Computed values

* cubic ZrO2(110)/tetragonal BaTiO3(110) interface: r2SCAN+rVV10 work of separation 1.77 J/m², shortest distance across the interface 1.86 Å, interface dipole potential 0.316 eV